compound  space group  theory  SOC-induced valence-band spin splitting [meV]  conduction-electron spin splitting [meV]  CB spin-splitting coefficient α [eV Å]
SnP2N4  Cmm2  r²SCAN + SOC  0.00  0.00  0.06